{"compound": "a (100) superlattice of rutile TiO2 and GeO2", "system": "2 and 1 cation planes in turn, stress-free, space group Pnnm, the ideal rutile cell's axes", "method": "PBEsol on r2SCAN+rVV10 geometries", "remark": "not checked against measurements", "⟨Z*aa⟩ of Ti [e]": 5.11, "avg. Ti Born effective charge (BEC, bb component) [e]": 5.23, "avg. Ti Born effective charge (BEC, cc component) [e]": 7.66, "⟨Z*aa⟩ of Ge [e]": 5.49, "avg. Ge Born effective charge (BEC, bb component) [e]": 5.22, "avg. Ge Born effective charge (BEC, cc component) [e]": 4.45}
{"compound": "(Al + Cl)-doped rutile TiO2 (8-f.u. cell, 2 Ti replaced with Al, 2 O replaced with Cl)", "system": "lowest arrangement found, stress-free, space group Cm, the ideal rutile cell's axes a ≤ b", "method": "PBEsol on r2SCAN+rVV10 geometries", "remark": "not checked against measurements", "⟨Z*aa⟩ of Ti [e]": 4.82, "avg. Ti Born effective charge (BEC, bb component) [e]": 4.82, "avg. Ti Born effective charge (BEC, cc component) [e]": 6.46, "⟨Z*aa⟩ of Al [e]": 3.72, "avg. Al Born effective charge (BEC, bb component) [e]": 3.72, "avg. Al Born effective charge (BEC, cc component) [e]": 3.55}
{"compound": "anatase modification of TiO2", "system": "(112) film at -0.5% biaxial strain, space group C2/c, the ideal anatase cell's axes a ≤ b", "method": "PBEsol on r2SCAN+rVV10 geometries", "remark": "not checked against measurements", "⟨Z*aa⟩ of Ti [e]": 6.57, "avg. Ti Born effective charge (BEC, bb component) [e]": 6.57, "avg. Ti Born effective charge (BEC, cc component) [e]": 5.73, "⟨Z*aa⟩ of O [e]": -3.28, "avg. O Born effective charge (BEC, bb component) [e]": -3.28, "avg. O Born effective charge (BEC, cc component) [e]": -2.86}
{"compound": "silicon-alloyed rutile TiO2 containing 1 Si in place of Ti per 8 formula units", "system": "(110) film clamped to the lattice of SnO2, space group P1, the ideal rutile cell's axes a ≤ b", "method": "PBEsol on r2SCAN+rVV10 geometries", "remark": "not checked against measurements; for one orientation of the dopants", "⟨Z*aa⟩ of Ti [e]": 5.31, "avg. Ti Born effective charge (BEC, bb component) [e]": 5.18, "avg. Ti Born effective charge (BEC, cc component) [e]": 5.83, "⟨Z*aa⟩ of Si [e]": 4.37, "avg. Si Born effective charge (BEC, bb component) [e]": 4.39, "avg. Si Born effective charge (BEC, cc component) [e]": 4.20}
{"compound": "anatase TiO2 with 2 Er for Ti and 1 O vacancy in 8 formula units", "system": "lowest arrangement found, stress-free, space group P1, the ideal anatase cell's axes a ≤ b", "method": "PBEsol on r2SCAN+rVV10 geometries", "remark": "not checked against measurements; the anatase cell is probably only metastable; the anatase cell is partly reconstructed", "⟨Z*aa⟩ of Ti [e]": 5.08, "avg. Ti Born effective charge (BEC, bb component) [e]": 4.90, "avg. Ti Born effective charge (BEC, cc component) [e]": 5.08, "⟨Z*aa⟩ of Er [e]": 4.26, "avg. Er Born effective charge (BEC, bb component) [e]": 3.83, "avg. Er Born effective charge (BEC, cc component) [e]": 4.35}
{"compound": "anatase TiO2 supercell of 12 formula units with 4 Ti replaced by Al and 2 O vacancies", "system": "one quasi-random cell, stress-free, space group P1, the ideal anatase cell's axes a ≤ b", "method": "PBEsol on r2SCAN+rVV10 geometries", "remark": "not checked against measurements", "⟨Z*aa⟩ of Ti [e]": 5.02, "avg. Ti Born effective charge (BEC, bb component) [e]": 4.60, "avg. Ti Born effective charge (BEC, cc component) [e]": 4.78, "⟨Z*aa⟩ of Al [e]": 3.53, "avg. Al Born effective charge (BEC, bb component) [e]": 2.73, "avg. Al Born effective charge (BEC, cc component) [e]": 3.58}
{"compound": "perovskite CaTiO3 with 1 Mg for Ti and 2 La for Ca in 8 formula units", "system": "lowest arrangement found, stress-free, space group P1, pseudocubic axes a ≤ b ≤ c", "method": "PBEsol on r2SCAN+rVV10 geometries", "remark": "not checked against measurements", "⟨Z*aa⟩ of Ti [e]": 6.43, "avg. Ti Born effective charge (BEC, bb component) [e]": 6.31, "avg. Ti Born effective charge (BEC, cc component) [e]": 6.28, "⟨Z*aa⟩ of Mg [e]": 2.56, "avg. Mg Born effective charge (BEC, bb component) [e]": 2.50, "avg. Mg Born effective charge (BEC, cc component) [e]": 2.62}
{"compound": "perovskite-type BaTiO3 in which zirconium replaces 7 of the titanium atoms in 8 formula units", "system": "one quasi-random cell, stress-free, space group P1, pseudocubic axes a ≤ b ≤ c", "method": "PBEsol on r2SCAN+rVV10 geometries", "remark": "not checked against measurements; its symmetry isn't settled", "⟨Z*aa⟩ of Ti [e]": 6.25, "avg. Ti Born effective charge (BEC, bb component) [e]": 6.25, "avg. Ti Born effective charge (BEC, cc component) [e]": 6.26, "⟨Z*aa⟩ of O [e]": -2.98, "avg. O Born effective charge (BEC, bb component) [e]": -2.98, "avg. O Born effective charge (BEC, cc component) [e]": -2.98}
{"compound": "perovskite-type BaTiO3 in which hafnium replaces 6 of the titanium atoms in 8 formula units", "system": "one quasi-random cell, stress-free, space group P4mm, pseudocubic axes a ≤ b ≤ c", "method": "PBEsol on r2SCAN+rVV10 geometries", "remark": "not checked against measurements", "⟨Z*aa⟩ of Ti [e]": 5.94, "avg. Ti Born effective charge (BEC, bb component) [e]": 5.94, "avg. Ti Born effective charge (BEC, cc component) [e]": 5.08, "⟨Z*aa⟩ of O [e]": -2.94, "avg. O Born effective charge (BEC, bb component) [e]": -2.94, "avg. O Born effective charge (BEC, cc component) [e]": -2.82}
{"compound": "perovskite-type SrTiO3 in which zirconium replaces 1 of the titanium atoms in 4 formula units", "system": "(110) film at -2% biaxial strain, space group P1, pseudocubic axes a ≤ b", "method": "PBEsol on r2SCAN+rVV10 geometries", "remark": "not checked against measurements; for one orientation of the dopants", "⟨Z*aa⟩ of Ti [e]": 6.49, "avg. Ti Born effective charge (BEC, bb component) [e]": 6.53, "avg. Ti Born effective charge (BEC, cc component) [e]": 6.93, "⟨Z*aa⟩ of O [e]": -3.01, "avg. O Born effective charge (BEC, bb component) [e]": -3.03, "avg. O Born effective charge (BEC, cc component) [e]": -3.13}
{"compound": "perovskite-type SrTiO3 in which hafnium replaces 1 of the titanium atoms in 4 formula units", "system": "(001) film clamped to the lattice of SrVO3, space group P4, pseudocubic axes a ≤ b", "method": "PBEsol on r2SCAN+rVV10 geometries", "remark": "not checked against measurements; for one orientation of the dopants", "⟨Z*aa⟩ of Ti [e]": 6.94, "avg. Ti Born effective charge (BEC, bb component) [e]": 6.94, "avg. Ti Born effective charge (BEC, cc component) [e]": 5.56, "⟨Z*aa⟩ of O [e]": -3.09, "avg. O Born effective charge (BEC, bb component) [e]": -3.09, "avg. O Born effective charge (BEC, cc component) [e]": -2.79}
{"compound": "anatase TiO2 supercell of 8 formula units with 4 Ti replaced by Y and 2 O vacancies", "system": "lowest arrangement found, stress-free, space group C2/c, the ideal anatase cell's axes a ≤ b", "method": "PBEsol on r2SCAN+rVV10 geometries", "remark": "not checked against measurements; the anatase cell is probably only metastable; the anatase cell is partly reconstructed", "⟨Z*aa⟩ of Ti [e]": 4.14, "avg. Ti Born effective charge (BEC, bb component) [e]": 4.50, "avg. Ti Born effective charge (BEC, cc component) [e]": 4.57, "⟨Z*aa⟩ of Y [e]": 4.24, "avg. Y Born effective charge (BEC, bb component) [e]": 3.94, "avg. Y Born effective charge (BEC, cc component) [e]": 4.08}
{"compound": "perovskite-type SrTiO3 in which barium replaces 1 of the strontium atoms in 4 formula units", "system": "(001) film at -2% biaxial strain, space group Cmm2, pseudocubic axes a ≤ b", "method": "PBEsol on r2SCAN+rVV10 geometries", "remark": "not checked against measurements; for one orientation of the dopants; its symmetry isn't settled", "⟨Z*aa⟩ of Ti [e]": 7.18, "avg. Ti Born effective charge (BEC, bb component) [e]": 7.16, "avg. Ti Born effective charge (BEC, cc component) [e]": 5.72, "⟨Z*aa⟩ of O [e]": -3.26, "avg. O Born effective charge (BEC, bb component) [e]": -3.25, "avg. O Born effective charge (BEC, cc component) [e]": -2.80}
{"compound": "anatase TiO2:Sr,H (1 Sr replacing Ti, 2 interstitial H, 16-formula-unit cell)", "system": "lowest arrangement found, stress-free, space group C2, the ideal anatase cell's axes a ≤ b", "method": "PBEsol on r2SCAN+rVV10 geometries", "remark": "not checked against measurements", "⟨Z*aa⟩ of Ti [e]": 6.23, "avg. Ti Born effective charge (BEC, bb component) [e]": 6.23, "avg. Ti Born effective charge (BEC, cc component) [e]": 5.52, "⟨Z*aa⟩ of Sr [e]": 2.57, "avg. Sr Born effective charge (BEC, bb component) [e]": 2.57, "avg. Sr Born effective charge (BEC, cc component) [e]": 2.77}
{"compound": "Ruddlesden-Popper Sr3Ti2O7 with 2 Ti replaced by Zr per 2 formula units", "system": "lowest arrangement found, stress-free, space group P21/m, the ideal Ruddlesden-Popper cell's axes a ≤ b", "method": "PBEsol on r2SCAN+rVV10 geometries", "remark": "not checked against measurements; its symmetry isn't settled", "⟨Z*aa⟩ of Ti [e]": 6.44, "avg. Ti Born effective charge (BEC, bb component) [e]": 6.44, "avg. Ti Born effective charge (BEC, cc component) [e]": 5.70, "⟨Z*aa⟩ of O [e]": -2.87, "avg. O Born effective charge (BEC, bb component) [e]": -2.87, "avg. O Born effective charge (BEC, cc component) [e]": -2.73}
{"compound": "periodic (001) heterostructure of rutile-structured TiO2 and SiO2", "system": "3 and 1 cation planes in turn, stress-free, space group Amm2, the ideal rutile cell's axes a ≤ b", "method": "PBEsol on r2SCAN+rVV10 geometries", "remark": "not checked against measurements", "⟨Z*aa⟩ of Ti [e]": 5.54, "avg. Ti Born effective charge (BEC, bb component) [e]": 5.54, "avg. Ti Born effective charge (BEC, cc component) [e]": 6.92, "⟨Z*aa⟩ of Si [e]": 4.73, "avg. Si Born effective charge (BEC, bb component) [e]": 4.73, "avg. Si Born effective charge (BEC, cc component) [e]": 5.14}
{"compound": "periodic (110) heterostructure of rutile-structured TiO2 and GeO2", "system": "1 and 1 cation planes in turn, stress-free, space group Pmmm, the ideal rutile cell's axes a ≤ b", "method": "PBEsol on r2SCAN+rVV10 geometries", "remark": "not checked against measurements", "⟨Z*aa⟩ of Ti [e]": 5.51, "avg. Ti Born effective charge (BEC, bb component) [e]": 5.51, "avg. Ti Born effective charge (BEC, cc component) [e]": 7.62, "⟨Z*aa⟩ of Ge [e]": 4.66, "avg. Ge Born effective charge (BEC, bb component) [e]": 4.66, "avg. Ge Born effective charge (BEC, cc component) [e]": 4.45}
{"compound": "TiO2 in the rutile structure with La on 2 of the Ti sites and 1 O site left vacant in 8 formula units", "system": "lowest arrangement found, (110) film at -2% biaxial strain, space group P1, the ideal rutile cell's axes a ≤ b", "method": "PBEsol on r2SCAN+rVV10 geometries", "remark": "not checked against measurements; the rutile cell is probably only metastable; the rutile cell is partly reconstructed; for one orientation of the dopants", "⟨Z*aa⟩ of Ti [e]": 4.77, "avg. Ti Born effective charge (BEC, bb component) [e]": 4.83, "avg. Ti Born effective charge (BEC, cc component) [e]": 5.54, "⟨Z*aa⟩ of La [e]": 4.25, "avg. La Born effective charge (BEC, bb component) [e]": 4.43, "avg. La Born effective charge (BEC, cc component) [e]": 4.50}
{"compound": "tin-alloyed rutile TiO2 containing 3 Sn in place of Ti per 8 formula units", "system": "one quasi-random cell, stress-free, space group Imm2, the ideal rutile cell's axes a ≤ b", "method": "PBEsol on r2SCAN+rVV10 geometries", "remark": "not checked against measurements; functionals give different space groups", "⟨Z*aa⟩ of Ti [e]": 5.74, "avg. Ti Born effective charge (BEC, bb component) [e]": 5.74, "avg. Ti Born effective charge (BEC, cc component) [e]": 7.05, "⟨Z*aa⟩ of Sn [e]": 4.53, "avg. Sn Born effective charge (BEC, bb component) [e]": 4.53, "avg. Sn Born effective charge (BEC, cc component) [e]": 4.98}
{"compound": "perovskite-type SrTiO3 in which tin replaces 2 of the titanium atoms in 8 formula units", "system": "one quasi-random cell, stress-free, space group Cmc21, pseudocubic axes a ≤ b ≤ c", "method": "PBEsol on r2SCAN+rVV10 geometries", "remark": "not checked against measurements; its symmetry isn't settled", "⟨Z*aa⟩ of Ti [e]": 6.57, "avg. Ti Born effective charge (BEC, bb component) [e]": 6.61, "avg. Ti Born effective charge (BEC, cc component) [e]": 6.61, "⟨Z*aa⟩ of O [e]": -2.84, "avg. O Born effective charge (BEC, bb component) [e]": -2.93, "avg. O Born effective charge (BEC, cc component) [e]": -2.93}
{"compound": "rutile TiO2 with 1 Ge for Ti in 8 formula units", "system": "(001) film at 0% biaxial strain, space group C2/m, the ideal rutile cell's axes a ≤ b", "method": "PBEsol on r2SCAN+rVV10 geometries", "remark": "not checked against measurements", "⟨Z*aa⟩ of Ti [e]": 6.06, "avg. Ti Born effective charge (BEC, bb component) [e]": 6.06, "avg. Ti Born effective charge (BEC, cc component) [e]": 7.37, "⟨Z*aa⟩ of Ge [e]": 4.86, "avg. Ge Born effective charge (BEC, bb component) [e]": 4.86, "avg. Ge Born effective charge (BEC, cc component) [e]": 5.39}
{"compound": "perovskite BaTiO3 with 1 Mg for Ba in 8 formula units", "system": "stress-free, space group P4mm, pseudocubic axes a ≤ b ≤ c", "method": "PBEsol on r2SCAN+rVV10 geometries", "remark": "not checked against measurements", "⟨Z*aa⟩ of Ti [e]": 6.65, "avg. Ti Born effective charge (BEC, bb component) [e]": 6.65, "avg. Ti Born effective charge (BEC, cc component) [e]": 5.06, "⟨Z*aa⟩ of O [e]": -3.10, "avg. O Born effective charge (BEC, bb component) [e]": -3.10, "avg. O Born effective charge (BEC, cc component) [e]": -2.62}
{"compound": "anatase TiO2 with 2 Sc for Ti and 1 W for Ti in 8 formula units", "system": "lowest arrangement found, stress-free, space group Cm, the ideal anatase cell's axes a ≤ b", "method": "PBEsol on r2SCAN+rVV10 geometries", "remark": "not checked against measurements", "⟨Z*aa⟩ of Ti [e]": 6.46, "avg. Ti Born effective charge (BEC, bb component) [e]": 6.12, "avg. Ti Born effective charge (BEC, cc component) [e]": 5.22, "⟨Z*aa⟩ of Sc [e]": 4.61, "avg. Sc Born effective charge (BEC, bb component) [e]": 4.84, "avg. Sc Born effective charge (BEC, cc component) [e]": 4.34}
{"compound": "perovskite-type SrTiO3 in which barium replaces 1 of the strontium atoms in 4 formula units", "system": "(110) film clamped to the lattice of SrRuO3, space group Pm, pseudocubic axes a ≤ b", "method": "PBEsol on r2SCAN+rVV10 geometries", "remark": "not checked against measurements; functionals give different space groups; for one orientation of the dopants", "⟨Z*aa⟩ of Ti [e]": 6.89, "avg. Ti Born effective charge (BEC, bb component) [e]": 6.89, "avg. Ti Born effective charge (BEC, cc component) [e]": 7.14, "⟨Z*aa⟩ of O [e]": -3.17, "avg. O Born effective charge (BEC, bb component) [e]": -3.17, "avg. O Born effective charge (BEC, cc component) [e]": -3.25}